With r2SCAN+rVV10, we obtain for the MoSi2(001)/RuAl(110) interface (remark: this method failed its lab check) a work of separation of 4.14 J/m², a work of adhesion (at most twice the metal's surface energy) of 4.14 J/m² and a contact angle of 58 degrees.

Calculations on R-3m RbNdS2(0001) on Fm-3m HfO2(111) with r2SCAN+rVV10 with HSE06 band edges (remark: 4f levels left out) yield a valence offset (film less substrate) of 4.75 eV and a conduction offset (film less substrate) of 2.39 eV.

With r2SCAN+rVV10, we obtain for CsCl-type ThTe(110) on top of cubic Pr2O3(110) (remark: this method failed a lab check: work of separation) a work of separation of 1.99 J/m².

With r2SCAN+rVV10, we obtain for P63/mmc Mg(0001) on I4/mcm CuAl2(110) a work of separation of 1.66 J/m², a shortest distance across of 2.64 Å and a contact potential of -0.52 eV.

With r²SCAN, we obtain for Ag3Si/a-ZrO2 (remark: a learned potential made the glass; this method failed a lab check: effective work function on HfO₂) an effective work function of 4.080 eV.

With r²SCAN, we obtain for largely disordered AlNi on amorphous Al2O3 with 7 O/nm² between them (remark: a learned potential made the glass; this method failed its lab check) an effective work function of 4.290 eV.

Calculations on F-43m GaAs(110) on R-3m KErS2(10-14) with r2SCAN+rVV10 with HSE06 band edges (remark: 4f levels left out) yield a valence offset (film less substrate) of 1.45 eV and a conduction offset (film less substrate) of -0.44 eV.

Calculations on zircon-type HfSiO4(101) on top of tetragonal Si3Ge(112) [diamond structure (110)] with r2SCAN+rVV10 yield a work of separation of 0.92 J/m², a shortest distance across of 1.74 Å and an interface dipole of -0.78 eV.